Calculated properties

Within CCSD(T)//ωB97X-D3(BJ), dissociative electron ionisation of an isolated SeH(CF3) molecule giving neutral Se(CF3), H⁺ and 2 outgoing electrons (remark: not checked against measurements) is found to have an Eth (thermochemical, 0 K) of 16.90 eV.